interstitial H near the interface of nitrided SiO2 on Si(110), 9.4 Å into the Si from interface 1, bonded to 2 Si at charge +1, bonded to 1 Si at charge -1
functional: TASK
remark: one site in one model; its depth differs with its charge; the same calculation in HSE06 missed its lab check
thermodynamic charge-state transition energy (+1/-1) from the top of the silicon valence band: 0.64 eV

interstitial H near the interface of HfO2/SiO2 on Si(001), a-HfO2, 1.3 Å from interface 3 = 2nd SiO2/HfO2 interface, bonds to 1 O (charge +1) or 2 Hf (charge -1)
functional: TASK
remark: one site in one model; includes a wider rearrangement of the stack; not converged with the cell's size; the same calculation in HSE06 missed its lab check
thermodynamic charge-state transition energy (+1/-1) from the top of the silicon valence band: 0.09 eV